{"formula": "Ba2PtInO6", "sg": "Fm-3m", "case": "P substituting for O, 1 in 24", "xc": "r²SCAN+D3(BJ)-ATM", "substitution energy E_sub [eV]": 5.09}
{"formula": "HfSn3S7Te", "sg": "P3m1", "case": "Sc substituting for Hf, 1 in 4", "xc": "rVV10", "substitution energy E_sub [eV]": 0.09}
{"formula": "YLa2MgO", "sg": "P4/mmm", "case": "S_{O}, 1 of 6 replaced", "xc": "BEEF-vdW", "remark": "doubtful: it includes the strain energy of another functional's geometry", "substitution energy E_sub [eV]": 2.49}
{"formula": "tetragonal HfSrO3", "sg": "I4/mcm", "case": "Mn_{Hf}, 1 of 6 replaced", "xc": "r²SCAN+rVV10", "remark": "doubtful: it includes the strain energy of another functional's geometry", "substitution energy E_sub [eV]": 5.18}